Hf2TeSeH2I2 in Pm, #6; r²SCAN+D3(BJ); energy relative to the composition-weighted average of HfTeHI and HfSeHI in their R3m forms: 2.878 meV atom⁻¹
Hf4TeSe3H4I4 in R3m, #160; r²SCAN+D3(BJ)+SOC (remark: doubtful: it includes the strain energy of another functional's geometry); energy relative to the composition-weighted average of HfTeHI and HfSeHI in their R3m forms: 2.641 meV atom⁻¹